Crystal	Symmetry	System	Method	Remark	Maximum zone-center phonon frequency (no LO-TO splitting) [cm^-1]
F6InNaRb2	I4/m, No. 87	-	SevenNet-l3i5 (machine-learned potential)	without LO-TO splitting	473
ZnHgSeTe	P3m1	-	PET-OMAD-S (machine-learned potential)	without LO-TO splitting	212
Co2Ge2Lu	I4/mmm, No. 139	uniaxial strain ∥ [001]: -3%	MACE-MPA-0 (machine-learned potential)	without LO-TO splitting	279
Ni3AgN	Pm-3m	-1.5% biaxial strain in the (001) plane	hybrid DFT (HSE06)	without LO-TO splitting	586
GaSbSe4	P-42c	on the lattice of GaPSe4	HSE06+D3	without LO-TO splitting	318
Be4CsP3	P4/mmm, No. 123	-	DFT (PBEsol)	without LO-TO splitting	610
AsAu2CuTe4	I-42m, No. 121	-	DFT (r2SCAN)	without LO-TO splitting	180
InSbSn	P63mc, No. 186	-	PET-MAD-S 1.6 (machine-learned potential)	without LO-TO splitting	138